Simulation summary

VP2O7 in Fdd2 by Boltzmann equation in r2SCAN+U (remark: without scattering by spins) => ratio of maximum to minimum directional lattice thermal conductivity at 600 K from the Boltzmann transport equation with r2SCAN+U 1.12, lattice thermal conductivity along the least conductive direction at 600 K (BTE, r2SCAN+U) 1.64 W/m-K, r2SCAN+U direction-averaged lattice thermal conductivity κ_L at 600 K 1.80 W/m-K
radium uranium oxide (Ra₂U₂O₇) in Cmcm, No. 63 by Boltzmann equation in r2SCAN+U (remark: without scattering by spins) => ratio of maximum to minimum directional lattice thermal conductivity at 600 K from the Boltzmann transport equation with r2SCAN+U 1.97, lattice thermal conductivity along the least conductive direction at 600 K (BTE, r2SCAN+U) 1.22 W/m-K, r2SCAN+U direction-averaged lattice thermal conductivity κ_L at 600 K 1.77 W/m-K